Formula & Case & Theory & Remark & Minimum Hf–O bond length [Å] & Longest Hf–O bond length [Å] & Surface–adsorbate Hf–Cl bond length [Å] \\
\hline
amorphous HfO2 with 6.7 OH per nm² & surface Hf atom (bonded to 6 O, and to Cl of the adsorbate; 1.3 Å below the adsorbate-free surface's top heavy atom) beside reacted Si(nPr)Cl3 (split into C3H7Cl2Si (on O) and Cl (on Hf)), coverage 0.84 per nm² & r2SCAN+rVV10 & one small patch, and a learned potential made the glass; other products may be lower & 2.01 & 2.35 & 2.52 \\